InTlS (C2/m, monoclinic) by r2SCAN => density of states within about 0.2 eV of the Fermi energy 0.113 states/eV per atom
ZnIr3Mo2 (P4/mmm, tetragonal) by LDA => density of states within about 0.2 eV of the Fermi energy 0.548 states/eV per atom
HfZrMn3Ge4 (Fmm2) by PBEsol => density of states within about 0.2 eV of the Fermi energy 0.434 states/eV per atom, spin polarization around the Fermi energy 6.42 %, largest single-site spin moment (m_max) 2.041 μ_B
AlLuC (Cmcm, orthorhombic), at the lattice parameters of YAlC by rMS-RPBEl => density of states within about 0.2 eV of the Fermi energy 0.119 states/eV per atom
In3Te2 (R-3m, rhombohedral), under 1 GPa pressure by TASK => density of states within about 0.2 eV of the Fermi energy 0.279 states/eV per atom
LaZnSi2 (P21/m), +1.5% uniaxial strain along [100] by AM05 => density of states within about 0.2 eV of the Fermi energy 0.366 states/eV per atom
TiSc2O (P63/mmc, hexagonal), (0001) in-plane biaxial strain of +1% by PBEsol => density of states within about 0.2 eV of the Fermi energy 0.855 states/eV per atom, energy difference ΔE with respect to the unstrained lattice 2.311 meV atom⁻¹, mean in-plane normal stress in the tension-positive convention 2.539 GPa
PdSc2Sb3 (P-4m2, tetragonal) by r2SCAN (remark: doubtful) => density of states within about 0.2 eV of the Fermi energy 0.574 states/eV per atom
Mg5Na (P6/mmm, hexagonal) by HSE06 => density of states within about 0.2 eV of the Fermi energy 0.335 states/eV per atom, modulus of rigidity (Hill average) 19.55 GPa, E_Hill 46.94 GPa, elastic stiffness constant C11 50.27 GPa, elastic stiffness constant C12 13.29 GPa, elastic stiffness constant C13 10.00 GPa
Au5MnSb (P4/mmm, tetragonal) by LDA => density of states within about 0.2 eV of the Fermi energy 0.464 states/eV per atom, spin polarization around the Fermi energy -22.27 %, modulus of rigidity (Hill average) 27.82 GPa, E_Hill 78.09 GPa, elastic stiffness constant C11 160.4 GPa, elastic stiffness constant C12 130.2 GPa
AuMo2 (I4/mmm, tetragonal) by mBEEF => density of states within about 0.2 eV of the Fermi energy 0.649 states/eV per atom, average band velocity magnitude at E_F 5.820 10⁵ m/s
Mg3Ir4Fe (P4/mmm, tetragonal) by LDA => density of states within about 0.2 eV of the Fermi energy 0.666 states/eV per atom, spin polarization around the Fermi energy 36.44 %, largest single-site spin moment (m_max) 2.460 μ_B
Mo4Nb2Ta (R3m, rhombohedral) by SOGGA => density of states within about 0.2 eV of the Fermi energy 0.996 states/eV per atom
Al4CuCo3 (Pmmm, orthorhombic), at the lattice parameters of Rh3CuAl4 by MS-PBEl => density of states within about 0.2 eV of the Fermi energy 0.300 states/eV per atom, spin polarization around the Fermi energy 20.61 %, largest single-site spin moment (m_max) 1.057 μ_B
Al5Cu3 (C2/m, monoclinic) by PBEsol => density of states within about 0.2 eV of the Fermi energy 0.328 states/eV per atom
SnMoS2Te2 (P-3m1, trigonal) by PBEsol (remark: doubtful) => density of states within about 0.2 eV of the Fermi energy 0.615 states/eV per atom
AgSc2CSn (P4/mmm, tetragonal) by r2SCAN => density of states within about 0.2 eV of the Fermi energy 0.360 states/eV per atom
Pd3Mn7 (C2/m) by r2SCAN (remark: doubtful: it relaxed to a cell whose proportions differ from the given one's by over 8%) => density of states within about 0.2 eV of the Fermi energy 0.579 states/eV per atom, spin polarization around the Fermi energy -49.54 %, largest single-site spin moment (m_max) 4.119 μ_B
Ni5Pd2Fe (I4/mmm, tetragonal), under 1.5 GPa pressure by PBEsol => density of states within about 0.2 eV of the Fermi energy 0.925 states/eV per atom, spin polarization around the Fermi energy -56.83 %, largest single-site spin moment (m_max) 2.813 μ_B, MCA energy (positive for easy-axis anisotropy) -0.040 meV atom⁻¹, uniaxial magnetocrystalline anisotropy constant K_u (positive for easy axis) -0.549 MJ/m³, orbital moment m_orb of the most strongly magnetic element 0.050 μ_B
GaRhGd (P-62m, hexagonal), at the lattice parameters of LaRhGa by PBEsol => density of states within about 0.2 eV of the Fermi energy 0.799 states/eV per atom, spin polarization around the Fermi energy -2.13 %, largest single-site spin moment (m_max) 6.817 μ_B
Mo4TaZr (Cmmm, orthorhombic), +1.2% shear deformation between [010] and [001] by MVS => density of states within about 0.2 eV of the Fermi energy 0.508 states/eV per atom
V2ZrC2 (Immm, orthorhombic), at the lattice parameters of ZrNb2C2 by SCAN+rVV10 => density of states within about 0.2 eV of the Fermi energy 0.442 states/eV per atom
Pt6FeCr (P4/mmm, tetragonal), (110) in-plane biaxial strain of -1.6% by r2SCAN => density of states within about 0.2 eV of the Fermi energy 0.958 states/eV per atom, spin polarization around the Fermi energy 34.84 %, largest single-site spin moment (m_max) 3.535 μ_B, energy difference ΔE with respect to the unstrained lattice 7.267 meV atom⁻¹, mean in-plane normal stress in the tension-positive convention -5.342 GPa
CrPt2 (Immm) by PBEsol (remark: not the ground state; doubtful) => density of states within about 0.2 eV of the Fermi energy 0.840 states/eV per atom, average band velocity magnitude at E_F 3.722 10⁵ m/s, modulus of rigidity (Hill average) 152.6 GPa, E_Hill 390.3 GPa, polycrystalline Poisson's ratio ν (Hill average) 0.279, polycrystalline longitudinal elastic wave velocity v_l 5.285 km/s
PtNiNb5Ti (Pmm2, orthorhombic), (100) in-plane biaxial strain of +1.5% by PBEsol => density of states within about 0.2 eV of the Fermi energy 0.834 states/eV per atom, energy difference ΔE with respect to the unstrained lattice 9.224 meV atom⁻¹, mean in-plane normal stress in the tension-positive convention 5.968 GPa
GdAgAl4Ge2 (R-3m) by PBEsol => density of states within about 0.2 eV of the Fermi energy 0.326 states/eV per atom, spin polarization around the Fermi energy -34.01 %, largest single-site spin moment (m_max) 6.957 μ_B
HfMoWN3 (Imm2), at 7.5 GPa by r2SCAN => density of states within about 0.2 eV of the Fermi energy 0.473 states/eV per atom
GaCu6 (R-3m, rhombohedral) by BEEF-vdW => density of states within about 0.2 eV of the Fermi energy 0.316 states/eV per atom
K3MoTe4 (I-43m) by LAK => density of states within about 0.2 eV of the Fermi energy 0.426 states/eV per atom, spin polarization around the Fermi energy 100 %, largest single-site spin moment (m_max) 1.142 μ_B
VSiC2 (R3m, rhombohedral) by rSCAN => density of states within about 0.2 eV of the Fermi energy 0.491 states/eV per atom, average band velocity magnitude at E_F 2.647 10⁵ m/s
CaNi2AlSi (I-4m2) by BEEF-vdW => density of states within about 0.2 eV of the Fermi energy 0.589 states/eV per atom
Fe2RuV (P4/mmm, tetragonal) by PBEsol => density of states within about 0.2 eV of the Fermi energy 1.065 states/eV per atom, average band velocity magnitude at E_F 3.722 10⁵ m/s, spin polarization around the Fermi energy -22.60 %, modulus of rigidity (Hill average) 120.0 GPa, E_Hill 309.9 GPa, elastic stiffness constant C11 358.0 GPa